[LDA] rock-salt GaN, Nᵢ⁰ defect, 32-atom cell, Ga-rich (remark: doubtful: it includes the strain energy of another functional's geometry): defect formation energy = 2.45 eV
[PBEsol] CsI₂In(101̄0) surface (space group P3̄m1), 4.5 Å film: computed minimum direct energy gap = 2.301 eV
[HSE06@PBE] B2 KCl (space group Pm-3m), (110) surface, 10.8 Å film: ionization potential (IP) = 6.58 eV [experiment: KCl (Fm-3m): ionisation energy = 8.72 eV (photoelectric threshold)]
[PBE] GeN₄Si₂ (space group P2₁/m): bulk modulus = 213 GPa
[RPBE] LuYIr6BC3 (space group P-6m2): E_f = -0.10 eV/atom
[r2SCAN] Al₄PrY (space group F4̄3m): density of states N(E) averaged over approximately E_F ± 0.4 eV = 1.083 states/eV per atom, spin polarisation of the electronic states near the Fermi level = 52.98 %, largest on-site spin moment = 2.080 μB
[PET-MAD-S 1.6 (machine-learned potential)] CNTiW(112̄0) surface (space group P3m1), 5.7 Å film: surface energy σ = 3.40 J m⁻²
[r2SCAN+D4] cubic AlN (space group F4̄3m), Va_Al⁰ defect, 54-atom cell: total magnetization of the cell = 3 μB, largest on-site spin moment = 0.479 μB
[PBE+D3(BJ)] Br₃N₃PdTa₂ (space group Cm): reciprocal of the direction-averaged inverse hole effective mass = 0.687 m₀
[PET-OMat-S (machine-learned potential)] In4P2AsSb (space group R3m), neutral P vacancy (site 2 of 2), 32-atom cell, from the pure elements: defect formation energy = 2.02 eV
[PBEsol] Pd₄S₆SeTe (space group P1): D_calc = 5.775 g/cc, ⟨d_NN⟩ = 2.244 Å, a-axis length = 5.568 Å, b-axis lattice constant = 5.678 Å, c-axis lattice parameter = 7.504 Å, mean interatomic distance between selenium and its 3 nearest neighbouring atoms = 2.373 Å
[r2SCAN+rVV10] Ga3AsSb2 (space group P3m1), neutral Cu interstitial, 24-atom cell: density of states N(E) averaged over approximately E_F ± 0.4 eV = 0.125 states/eV per atom
[optB88-vdW] Nb₃Si₆Ti₇ (space group P6̄2m), Ta_Ti defect (8-fold site), 7.14% Ta: density of states N(E) averaged over approximately E_F ± 0.4 eV = 0.847 states/eV per atom
[PET-OMat-S (machine-learned potential)] AlAs₂Ga(010) surface (space group Cm), 6.0 Å film: surface energy σ = 0.67 J m⁻²
[PBEsol] Al₄As₃O₁₆P (space group I4̄): electron effective mass = 0.63 m₀
[PBE] GeSiW (space group I4mm), Va_Ge⁰ defect, 27-atom cell: density of states N(E) averaged over approximately E_F ± 0.4 eV = 0.344 states/eV per atom